{"compound": "IrAuS₄", "space_group": "P2/m, No. 10", "system": "ε_biax = +2.25% in the (001) plane, all other strains zero", "method": "HSE", "theoretical min. direct gap [eV]": 1.639, "hole effective mass mh* harmonically averaged over directions [m0]": 0.730, "E(ε) − E(0) [meV atom⁻¹]": 12.60, "mean biaxial stress (tension positive) [GPa]": 4.531}
{"compound": "V₂MoO₈", "space_group": "C2/m, No. 12", "system": "under 2 GPa", "method": "LDA", "average DOS within approximately ±0.4 eV of the Fermi level [states/eV per atom]": 0.172}